Simulation summary

DFT (PBEsol) predicts that Ga$_{3}$Co (P4/mmm) has a density of states within about 0.2 eV of the Fermi energy of 0.503 states/eV per atom, an average Fermi velocity of 6.016 10⁵ m/s, an elastic stiffness constant C$_{11}$ of 175.3 GPa, an elastic stiffness constant C$_{12}$ of 61.23 GPa, an elastic stiffness constant C$_{13}$ of 53.72 GPa and an elastic stiffness constant C$_{33}$ of 143.1 GPa.